First-principles data

DFT-r2SCAN run on cubic AgPbF in F-43m, No. 216 finished: net spin moment = 0.00 μB per atom
DFT-r2SCAN run on cubic Rh2ZnAl in Fm-3m, No. 225 finished: net spin moment = 0.00 μB per atom
DFT-r2SCAN run on rhombohedral NaMo6Se6S2 in R-3, No. 148 (remark: the magnetic order is undecided) finished: net spin moment = 0.06 μB per atom
DFT-r2SCAN run on Li3Pd2H2F in I4/mmm finished: net spin moment = 0.00 μB per atom
DFT-r2SCAN run on rhombohedral Th2CoAl3 in R-3m, No. 166 finished: net spin moment = 0.00 μB per atom
r²SCAN+rVV10 run on rhombohedral Ca3Sn2Se5 in R-3m, No. 166 finished: net spin moment = 0.00 μB per atom
r²SCAN+rVV10 run on rhombohedral Li3AlICl5 in R3, No. 146 finished: net spin moment = 0.00 μB per atom
DFT-r2SCAN run on cubic NaSrHg2 in Fm-3m, No. 225 finished: net spin moment = 0.00 μB per atom
DFT-r2SCAN run on tetragonal Li4Zn3Ge in P-4m2, No. 115 finished: net spin moment = 0.00 μB per atom
DFT-r2SCAN run on tetragonal Na13C4F12 in P4/mmm, No. 123 finished: net spin moment = 0.00 μB per atom
DFT-r2SCAN run on Li2CdSiO4 in I-42m finished: net spin moment = 0.00 μB per atom
DFT-r2SCAN run on tetragonal ThRu2Ge2 in I4/mmm, No. 139 finished: net spin moment = 0.00 μB per atom